Within DFT (PBE), Cr5TaN6 (space group P-6m2, No. 187) (under 6 GPa) is found to have a DOS within ~0.4 eV of EF of 0.657 states/eV per atom.
An isolated sheet of Mo3TiS6Se2 (isotropic in-plane strain of +1%) was studied in DFT (PBE), where its mean nearest-neighbour (NN) spacing equals 2.441 Å, its geometric thickness (center to center of the outermost atoms) equals 3.230 Å, its shortest Mo–neighbor distance in the first coordination shell equals 2.416 Å and its distance from Mo to its farthest first-shell neighbor equals 2.559 Å.
TiWO4 (space group Cmmm, No. 65) (under biaxial strain of -0.5% in the (100) plane) was studied in DFT (PBE), where its DOS within ~0.2 eV of EF equals 0.611 states/eV per atom, its strain energy Es equals 0.942 meV per atom and its mean in-plane normal stress in the tension-positive convention equals -2.799 GPa.
LiNa5Se6 (space group P-62m, No. 189) was studied in PET-MAD-S 1.6 (machine-learned potential), where its lowest zone-center optical phonon frequency (negative if imaginary) equals -43.22 cm-1.
Within MACE-MPA-0 (machine-learned potential), PtCo3Fe2 (space group Cmmm, No. 65) (-3% strain along [001], no Poisson relaxation) is found to have a strain energy Es of 9.118 meV per atom and a tension-positive uniaxial stress of -8.105 GPa.
Within DFT (PBEsol), GaIn2ScO6 (space group R3, No. 146) (under biaxial strain of -3% in the (10-10) plane) is found to have a cell volume per atom of 11.3 A^3/atom.
Within TPSS, V5ZrCN5 (space group P3m1, No. 156) (keeping the ZrNb5CN5 lattice) is found to have a DOS within ~0.4 eV of EF of 0.539 states/eV per atom.
Measurements on unstrained CrKS2 (R-3m) find an ordered moment of 3.04 μB (for Cr, powder neutron diffraction). Within DFT-LDA, O3-CrKS2 (-3.6% equibiaxial strain in (0001), other strain components zero) is found to have a largest on-site spin moment of 2.835 Bohr magnetons.